MoOBr4 on Mo(110)
functional: RPBE//rev-vdW-DF2
remark: the same calculation in rev-vdW-DF2 missed its lab check on binding energies; some starts fell apart, so it may be short-lived
harmonic free energy of adsorption at 10 Pa (200 °C): -2.89 eV
harmonic free energy of adsorption at 10 Pa (300 °C): -2.61 eV
harmonic free energy of adsorption at 10 Pa (400 °C): -2.33 eV